RPBE//r2SCAN+rVV10 run on Cl/NH-terminated β-Si3N4(0001) (6.0 Cl/nm², 6.0 NH/nm²), etch step (*N)2(*NH)SiCl + HCl(g) + H2O(g) → (*N)2SiCl2···*NH2 + H2O(g) (HCl adding across the Si-N back bond (to *NH), with H2O as the proton's relay), computational cell spanning 1.50 nm² in the surface plane (remark: not checked against measurements) finished: co-adsorption energy of both molecules before reaction (negative if bound) = -0.10 eV, reaction energy (from the separated reactants to the separated products) = 2.46 eV
rev-vdW-DF2//r2SCAN+rVV10 run on α-cristobalite SiO2(101) with 2.4 -OSi(CH3)3 nm⁻² and 2.4 OH nm⁻², etch step (*O)Si(CH3)3 + HF(g) + H2O(g) → (*O)SiF(CH3)2 + CH4(g) + H2O(g) (HF replacing CH3, with H2O as the proton's relay), simulation cell with a 1.63 nm² cross-section parallel to the surface (remark: not checked against measurements) finished: co-adsorption energy of both molecules before reaction (negative if bound) = -1.39 eV, reaction energy (from the separated reactants to the separated products) = -1.89 eV, reaction energy (from the separated reactants to the adsorbed products, before desorption) = -2.25 eV, desorption energy of both gaseous products = 0.36 eV